Computed values

With r2SCAN+rVV10, we obtain for the reaction Hf* + 4 F* + 3 iPrOH(g) → Hf vacancy + HfF(OiPr)3(g) + 3 HF(g) at a top Hf atom (originally bonded to 6 F; already out on the surface, 6.3 Å from its lattice site) on fluorinated m-HfO$_2$($\bar{1}$11) with 18.3 F/nm² (rebuilt surface, 1.31 nm² simulation cell) (remark: this method missed its lab check on which materials etch; the surface has many rebuilt forms, and lower ones may exist; the surface is metastable, as it has a lower form) a ΔE$_{overall}$ per atom removed of 3.81 eV.
Calculations on the reaction Zr* + 4 F* + 3 HI(g) → Zr vacancy + ZrFI3(g) + 3 HF(g) at a top Zr atom (originally bonded to 6 F) on β-ZrF$_4$ ($\bar{1}$11) surface (in-plane supercell area: 1.80 nm2) with rev-vdW-DF2//r2SCAN+rVV10 (remark: r2SCAN+rVV10 missed its lab check on which materials etch) yield a ΔE$_{overall}$ per atom removed of 3.06 eV.
With RPBE//r2SCAN+rVV10, we obtain for the reaction Ga* + 3 F* + SiH4(g) → Ga vacancy + GaHF2(g) + SiH3F(g) at a top Ga atom (originally bonded to 5 F) on fivefold-coordinated site on GaF$_3$(01$\bar{1}$2) (in-plane supercell area: 2.01 nm2) (remark: r2SCAN+rVV10 missed its lab check on which materials etch) a ΔE$_{overall}$ per atom removed of 1.53 eV.
With r2SCAN+rVV10, we obtain for the reaction Al* + 3 F* + iPrOH(g) → AlF2(OiPr)(g) + HF(g) at the added Al atom (originally bonded to 5 F) on α-AlF3(01-12) with one added AlF3 unit (1.92 nm² cell) (remark: this method missed its lab check on which materials etch) a ΔE$_{overall}$ per atom removed of 3.98 eV.
Calculations on the etch reaction SnF4(s) + 2 CF3COOH(g) → SnF2(CF3COO)2(g) + 2 HF(g) of SnF$_4$ in its bulk form in I4/mmm with HSE06-D3(BJ)//r2SCAN+rVV10 (remark: only r2SCAN+rVV10 has a lab check's verdict) yield a ΔE$_{overall}$ per atom removed of 1.53 eV.